DFT results

chalcopyrite CdSnP2; DFT (LDA); lowest optical phonon at the zone centre (negative if imaginary): 56.92 cm⁻¹
NiPtSb2 (P-3m1, #164); HSEsol (remark: without LO-TO splitting); highest zone-center phonon frequency: 242 cm⁻¹
WSi (P4/nmm, #129); DFT (LDA); density of states within about 0.2 eV of the Fermi level: 0.240 states/eV per atom; mean Fermi velocity: 4.754 10⁵ m/s
Ba2TaMnO6 (Fm-3m); DFT (r2SCAN) (remark: not the ground state; without LO-TO splitting); highest zone-center phonon frequency: 769 cm⁻¹